DFT results

According to hybrid DFT (HSE06), a substitutional H impurity at the O site in alpha-aluminum(III) oxide in R-3c, no. 167 (net charge -1, off-centre H in the optimised geometry, akin to an interstitial with an adjacent vacancy) has a shortest H–Al distance among the neighbors of H and of its initial site of 1.61 Å, a H–Al stretching force constant for the nearest Al among the neighbors of H and of its initial site of 7.8 eV/Å², a hydrogen–aluminum separation (2nd closest Al atom neighbouring H or its initial position) of 1.73 Å, a longitudinal force constant between H and the 2nd nearest of the Al atoms neighboring it or its starting site of 1.6 eV/Å², a hydrogen–oxygen separation (2 closest O atoms neighbouring H or its initial position) of 2.07 Å and a H–O stretching force constant for the 2 nearest O atoms among the neighbors of H and of its initial site of 5.0 eV/Å². According to hybrid DFT (HSE06), interstitial H in wurtzite AlN in P63mc (charge -1) has a distance between H and its 3 nearest Al neighbours of 1.76 Å, a spring constant along the H–Al axis for each of the 3 nearest Al atoms of 2.2 eV/Å², a distance between H and its 3 nearest N neighbours of 2.27 Å, a spring constant along the H–N axis for each of the 3 nearest N atoms of 3.0 eV/Å², a distance from H to each of its 4th through 6th closest N neighbors of 2.27 Å and a H–N stretching force constant for the 4th to 6th nearest N atoms of 3.7 eV/Å².